DFT results

crystal, space group, theory, density [g/cm³], energy above competing phases [meV/atom], cohesive energy [eV/atom], states at Fermi level [per eV per atom]
rhombohedral intermetallic UCo2Ni3, R3m, r2SCAN, 11.43, 44, 4.93, 0.58